Simulation summary

HSE06 on r2SCAN geometries gives an O atom (bonded to 3 In; to 4 In without the defect; 3.61 Å from the defect) at an O vacancy with one H 2.0 Å away (charge -1; as H on metal; the missing O was bonded to 3 In; the metals nearest to the vacant site are In at 1.7 Å, In at 1.7 Å, In at 2.2 Å, Ga at 3.6 Å and Ga at 3.6 Å) in amorphous In-Ga-Zn-O (In:Ga:Zn = 3:1:2) (remark: such values missed their lab check; a learned potential made the glass; metals trap two of the electrons, and in HSE06 such forms are almost never as stable as charge +1) a NQCC C_Q for ¹⁷O of 3.38 MHz.
HSE06 on r2SCAN geometries gives an O atom (bonded to 2 Ga and 2 Zn at 1.83 to 2.25 Å) in amorphous Ga-Zn oxide (Ga:Zn = 2:1) (defect-free, quenched sample 7) (remark: such values missed their lab check; a learned potential made the glass) a NQCC C_Q for ¹⁷O of 3.69 MHz.